- tetragonal Mg2 Ni2 Ru1 Zn5 (space group P4/mbm, #127): r2SCAN magnitude of the Ni quadrupole coupling constant 7.42 MHz, highest Ni NQR frequency 3.95 MHz, electric field gradient Vzz at Ru 3.96 ×10²¹ V/m², ηQ(Ru) 0.00, magnitude of the Ru quadrupole coupling constant 44.0 MHz, highest Ru NQR frequency 13.2 MHz
- tetragonal Br2 Ce1 Cl4 Cs2 (space group I4/mmm, #139): r²SCAN+rVV10 magnitude of the Cl quadrupole coupling constant 3.77 MHz, highest Cl NQR frequency 1.89 MHz
- monoclinic C₁₀H₈HgI₂N₂S₂ (space group C2/c, #15): r²SCAN+rVV10 magnitude of the S quadrupole coupling constant 41.7 MHz, highest S NQR frequency 22.9 MHz, electric field gradient Vzz at I 62.0 ×10²¹ V/m², ηQ(I) 0.03, magnitude of the I quadrupole coupling constant 1032 MHz, highest I NQR frequency 309 MHz
- monoclinic Au8 Mn2 Zn1 (space group C2/m, #12): r2SCAN magnitude of the Zn quadrupole coupling constant 3.37 MHz, highest Zn NQR frequency 1.00 MHz
- tetragonal O1 Sc1 Ti1 Zr2 (space group P4/mmm, #123): r2SCAN magnitude of the Zr quadrupole coupling constant 9.54 MHz, highest Zr NQR frequency 2.80 MHz, electric field gradient Vzz at Ti 0.28 ×10²¹ V/m², ηQ(Ti) 0.00, magnitude of the Ti quadrupole coupling constant 1.64 MHz, highest Ti NQR frequency 0.352 MHz
- orthorhombic Fe1 Fr2 S2 (space group Ibam, #72): r²SCAN+rVV10 magnitude of the S quadrupole coupling constant 3.66 MHz, highest S NQR frequency 1.94 MHz
- BaMg3TiN4 (space group Cm): r2SCAN magnitude of the Ti quadrupole coupling constant 27.4 MHz, highest Ti NQR frequency 5.81 MHz
- triclinic C₁₆H₃₂CoN₂O₁₆P₄ (space group P1̄, #2): r²SCAN+rVV10 magnitude of the Co quadrupole coupling constant 104 MHz, highest Co NQR frequency 21.6 MHz